Simulation summary

reaction MoCp(CO)2(NO)* → Mo(cyclo[CCHCHCHCH])(CO)2(NO)* + H* on Mo(110) precovered with 11.4 O per nm², 1.75 nm² cell; harmonic transition-state theory on r²SCAN+rVV10//rev-vdW-DF2 (remark: the same calculation in rev-vdW-DF2 missed its lab check on clean surfaces' barriers; the layer has a lower arrangement that the search missed; the layer rearranges into a higher form than its reference, and a lower one may exist; may be too fast, as any rise to the separated fragments isn't counted); log10(s_r) at 300 °C, with s_r the reactive sticking coefficient without blocking by the layer: 0.0
HCOOH* dissociation to HCOO* and H* on Ir(111) with 1.9 preadsorbed methylcyclopentadienyl groups per nm², 1.61 nm² cell; harmonic transition-state theory on optB88-vdW//rev-vdW-DF2 (remark: the same calculation in rev-vdW-DF2 missed its lab check on clean surfaces' barriers; any barrier to entering the layer is left out); log10(s_r) at 300 °C, with s_r the reactive sticking coefficient without blocking by the layer: 0.0
elementary step CH3CH2OH* → CH2CH2OH* + H* on Rh(111) precovered with 1.9 cyclopentadienyl groups per nm², 1.57 nm² cell; harmonic transition-state theory on optB88-vdW//rev-vdW-DF2 (remark: the same calculation in rev-vdW-DF2 missed its lab check on clean surfaces' barriers; any barrier to entering the layer is left out); log10(s_r) at 300 °C, with s_r the reactive sticking coefficient without blocking by the layer: -4.4
the reaction Ru(cod)(CO)3* → Ru(cod)(CO)2* + CO* on Ru(0001) precovered with 10.1 H per nm², 1.59 nm² cell, cod: 1,5-cyclooctadiene; harmonic transition-state theory on r²SCAN+rVV10//rev-vdW-DF2 (remark: the same calculation in rev-vdW-DF2 missed its lab check on clean surfaces' barriers; the search may have missed a lower arrangement of the layer; may be too fast, as any rise to the separated fragments isn't counted); log10(s_r) at 300 °C, with s_r the reactive sticking coefficient without blocking by the layer: 0.0
Co(CH2CHCH2)(CO)3* → Co(CO)3* + CH2CHCH2* on Co-precovered, Si-terminated CoSi2(111) (6.1 Co/nm²), 1.49 nm² cell; harmonic transition-state theory on RPBE//rev-vdW-DF2 (remark: the barrier may be far too high, as the path may not begin at the reactant's lowest pose; a lower path, on which other bonds change too, may exist; only an estimate, as no saddle converged; may be too fast, as any rise to the separated fragments isn't counted); log10 of the reactive sticking coefficient at 300 °C: -7.9
RuCl4* dissociation to RuCl3* + Cl* on the (100) face of Al-terminated RuAl carrying 2.8 CH3CH(CH2)CH3 per nm², 1.07 nm² cell; harmonic transition-state theory on optB88-vdW//rev-vdW-DF2 (remark: the same calculation in rev-vdW-DF2 missed its lab check on clean surfaces' barriers; may be too fast, as any rise to the separated fragments isn't counted); log10(s_r) at 300 °C, with s_r the reactive sticking coefficient without blocking by the layer: 0.0
Cl elimination from adsorbed Ta(CH3)3Cl2 to adsorbed Ta(CH3)3Cl on Si-terminated TaSi2(10-12) already carrying 7.9 Cl/nm², 1.53 nm² cell; harmonic transition-state theory on rev-vdW-DF2 (remark: this method missed its lab check on clean surfaces' barriers; the layer has a lower arrangement that the search missed; the surface itself rearranges; counts from the reactant's rearranged layer; the top may be too high, as its layer is in a higher form than the reactant's; may include a further rebuilding of the surface; no saddle was found on the path; may be too fast, as any rise to the separated fragments isn't counted); log10(s_r) at 300 °C, with s_r the reactive sticking coefficient without blocking by the layer: -9.6
dissociation of adsorbed SiCl4 into adsorbed SiCl3 and adsorbed Cl on the Si-terminated (011) surface of IrSi (b < a < c setting) precovered with 19.1 Ir per nm², 1.57 nm² cell; harmonic transition-state theory on r²SCAN+rVV10//rev-vdW-DF2 (remark: the same calculation in rev-vdW-DF2 missed its lab check on clean surfaces' barriers; may be too fast, as any rise to the separated fragments isn't counted); log10 of the reactive sticking coefficient at 300 °C: 0.0